Calculated properties

harmonic transition-state theory on rev-vdW-DF2 gives the reaction Ru(chd)(CO)3* → Ru(cyclo[CH2CHCHCHCHCH])(CO)3* + H* on Al-terminated RuAl(100) precovered with 14.9 Al per nm² (1.61 nm² cell, chd: 1,3-cyclohexadiene) (remark: this method missed its lab check on clean surfaces' barriers; the layer is metastable; may be too fast, as any rise to the separated fragments isn't counted) a log10 of the reaction probability per collision from the gas (300 °C) of -9.8.
harmonic transition-state theory on optB88-vdW//rev-vdW-DF2 gives the surface reaction NH₃_ads → NH₂_ads + H_ads on Mo(321) with 9.0 × 10¹⁴ cm⁻² of preadsorbed CO (1.11 nm² cell) (remark: the same calculation in rev-vdW-DF2 missed its lab check on clean surfaces' barriers; the layer has a lower arrangement that the search missed; the search may have missed a lower arrangement of the layer; any barrier to entering the layer is left out) a log10 of the reaction probability per collision from the gas (300 °C, if the layer doesn't block it) of -2.4.
harmonic transition-state theory on r2SCAN+rVV10//rev-vdW-DF2 predicts that HCOOH* dissociation to COOH* + H* on Cl/Ru(0001) with 5.9 Cl atoms/nm² (1.02 nm² cell) (remark: the same calculation in rev-vdW-DF2 missed its lab check on clean surfaces' barriers; any barrier to entering the layer is left out) has a log10 of the reaction probability per collision from the gas (300 °C, if the layer doesn't block it) of -2.1.
harmonic transition-state theory on r2SCAN+rVV10//rev-vdW-DF2 gives splitting of Rh(CH₂CHCH₂)(CO)₂* into Rh(CH₂CHCH)(CO)₂* and H* on Si-terminated RhSi(011) in the MnP structure type, indexed with b < a < c, precovered by 12.6 Si per square nanometre (1.58 nm² cell) (remark: the same calculation in rev-vdW-DF2 missed its lab check on clean surfaces' barriers; the surface itself rearranges; the search may have missed a lower arrangement of the layer; may be too fast, as any rise to the separated fragments isn't counted) a log10 of the reaction probability per collision from the gas (300 °C) of 0.0.
harmonic transition-state theory on RPBE//rev-vdW-DF2 gives dissociation of adsorbed SiH₂Cl₂ into SiHCl₂* and H* on the Ru/Si-terminated (110) surface of CsCl-type RuSi at a Cl precoverage of 7.2 nm⁻² (0.97 nm² cell) (remark: the surface itself rearranges) a log10 of the reaction probability per collision from the gas (300 °C, if the layer doesn't block it) of -15.1.
harmonic transition-state theory on RPBE//rev-vdW-DF2 predicts that SiH₃CH₃* splitting into CH₃* and SiH₃* on the (111) facet of C54-TiSi₂, Si-terminated, with 10.3 Cl per nm² preadsorbed (1.36 nm² cell) (remark: the layer has a lower arrangement that the search missed; the barrier may be too high, as the path starts above the reactants' lowest state; the surface itself rearranges; counts from the reactant's rearranged layer; the top may be too high, as its layer is in a higher form than the reactant's; may include a further rebuilding of the surface) has a log10 of the reaction probability per collision from the gas (300 °C, if the layer doesn't block it) of -41.5.
harmonic transition-state theory on rev-vdW-DF2 gives the elementary step SiH₂I₂* → SiH₂I* + I* on Si-terminated WSi₂(112) (tetragonal phase) at an initial I* coverage of 5.6 nm⁻² (1.24 nm² cell) (remark: this method missed its lab check on clean surfaces' barriers; the layer has a lower arrangement that the search missed; the surface itself rearranges; the layer rearranges into a higher form than its reference, and a lower one may exist; may include a further rebuilding of the surface) a log10 of the reaction probability per collision from the gas (300 °C, if the layer doesn't block it) of -15.4.
harmonic transition-state theory on r2SCAN+rVV10//rev-vdW-DF2 gives the reaction Rh(MeCp)(chd)* → Rh(cyclo[C(CH2)CHCHCHCH])(chd)* + H* on Rh(111) precovered with 10.2 H per nm² (1.57 nm² cell, chd: 1,3-cyclohexadiene) (remark: the same calculation in rev-vdW-DF2 missed its lab check on clean surfaces' barriers; any barrier to entering the layer is left out; the slab's lower magnetic state isn't used; may be too fast, as any rise to the separated fragments isn't counted) a log10 of the reaction probability per collision from the gas (300 °C, if the layer doesn't block it) of 0.0.